crystal & case & functional & remark & activation energy for reaction out of the adsorbed state from the Arrhenius equation at 250 °C [eV] & common logarithm of the forward reaction rate coefficient (per second, from the adsorbed state) at 250 °C & log10(k$_{rev}$/s⁻¹) at 250 °C & activation energy from the local Arrhenius slope for gaseous product desorption at 250 °C [eV] & 250 °C desorption rate constant of the gaseous product, as log10(k/s⁻¹) & log10 of the fraction of impinging molecules that react at 250 °C \\
\hline
SiOCH model surface of methylated a-SiO$_{2}$ (2.8 Si-CH$_{3}$/nm², 1.4 OH/nm²) & reaction Ru(tmm)(CO)3 → Ru(tmm)(CO)2* + CO (Ru(tmm)(CO)3 = tricarbonyl(trimethylenemethane)ruthenium) at a full inhibitor layer of (dimethylamino)dimethyl(octyl)silane (bound by SiMe2(nOct)(NMe2) + H* → SiC10H23* + C2H7N; 0.7 per nm²), surface cell area 1.45 nm², p = 10 Pa & transition-state theory on ωB97M-V//r2SCAN+rVV10 & not checked against measurements; one patch of a glass that a learned potential made; the slab may have a lower form; with estimated vibrations & 1.71 & -3.4 & 9.0 & 0.20 & 12.1 & -16.4 \\